r2SCAN+SOC predicts that neutral Y on the Ga site (next to 5 Ga) in YAuGa6 (P4/mmm, No. 123) (32-atom cell, from the pure elements) has a formation energy of 0.4 eV.